Crystal & Symmetry & System & Method & Remark & Result \\
\hline
Ag4TeSe5 & I4/m & (110) surface, 18.5 Å film & DFT-LDA & doubtful: it includes the strain energy of another functional's geometry & γ$_{surf}$ 0.56 J m-2 \\
NbRuCo & P6$_3$/mmc & - & r²SCAN & - & E$_{form}$ -0.18 eV per atom \\
KNaMnH$_6$ & F-43m & - & mTASK & - & effective mass of electrons 0.92 mₑ \\
Rh$_2$ZnSn$_4$ & R-3m & Ga-for-Zn substitution (Ga$_{\mathrm{Zn}}$), 1 in 4 & r²SCAN & - & DOS near E$_F$ (about ±0.4 eV) 0.405 states/eV per atom \\
BaZnAlSi2 & I-4m2 & (100) surface, 8.9 Å film & HSE & doubtful: it includes the strain energy of another functional's geometry & γ$_{surf}$ 0.66 J m-2 \\
CaBi(10-10) slab & P6$_3$/mmc & 8.4 Å film & HSE & doubtful & calculated minimum direct energy gap 0.915 eV \\
Fe$_3$AlSi$_2$ & P4/mmm & - & PBEsol+DMFT & - & calculated bandgap energy 0.00 eV \\
Ca$_2$FeO$_3$Br & P4/nmm & sheet, 1 layer & rVV10 & not the ground state & electron work function 5.14 eV \\